crystal	space group	system	theory	remark	ΔE_sub [eV]
CsCl-type PdIn	-	Mo_Pd center, on 1 of 16 sublattice sites	HSE	-	2.5
Sr2Pd5Au5	Pmmm	Ag substituting for Au (12-fold site), 1 in 10	r²SCAN+SOC	doubtful: it includes the strain energy of another functional's geometry	0.3
Ba2PtInO6	Fm-3m	N_O center, on 1 of 24 sublattice sites	GGA-PBEsol	-	3.9
WPd12	Im-3	Co_Pd center, on 1 of 24 sublattice sites	PET-OMat-S (machine-learned potential)	-	0.5